First-principles data

r2SCAN+rVV10 predicts that anti-Ruddlesden-Popper Sr4Sb2O [I4/mmm] has a hydrostatic pressure coefficient of the energy gap of -35.0 meV/GPa, a calculated derivative of the band gap with respect to ln V of 1.63 eV, a calculated derivative of the smallest direct gap with respect to ln V of 1.61 eV and a bulk modulus B of 46.7 GPa.
r2SCAN meta-GGA gives RuInCu<sub>2</sub>O<sub>6</sub> [No. 2] an elastic tensor component C<sub>44</sub> of 57.5 GPa, an elastic tensor component C<sub>55</sub> of 54.4 GPa, an elastic tensor component C<sub>66</sub> of 42.8 GPa, an elastic tensor component C<sub>14</sub> of -2.7 GPa, an elastic tensor component C<sub>15</sub> of -27.1 GPa and an elastic tensor component C<sub>16</sub> of -23.5 GPa.